DFT results

When the (010) facet of Zn2CdSe3 (Cc) (top layer CdZnSe, then Se, from the bulk band edges) is calculated with hybrid DFT (HSE06), the electron affinity is 4.2 eV.

We ran r2SCAN with HSE06 band edges on a copper vacancy (V_Cu) in HfCu2Te2Se (C2/m) (lattice site 4i, frac. coords [0.29, 0, 0.58]) and found that its transition level above valence band (0/-1) is 0.02 eV and its transition level below conduction band (0/-1) is 0.86 eV.

When copper replacing gallium (Cu_Ga) in cubic gallium arsenide is calculated with r2SCAN with HSE06 band edges (remark: further charges may be stable), the transition level above valence band (0/-1) is 0.20 eV, the transition level below conduction band (0/-1) is 1.15 eV, the transition level above valence band (-1/-2) is 0.56 eV and the transition level below conduction band (-1/-2) is 0.80 eV. When GaAs (F-43m) is measured, the defect level above the valence band is 0.44 eV (for Cu, deep acceptor) and the defect level above the valence band is 0.14 eV (for Cu, acceptor, second of five levels). When GaAs (zincblende, F-43m) is measured, the defect level above the valence band is 0.14 eV (for Cu, acceptor).

When the (10-10) facet of Nb4BaO11 (P6322) (top layer half a layer of Nb2O2, then 2 O and 2 O) is calculated with DFT (r2SCAN), the surface energy is 0.7 J/m2.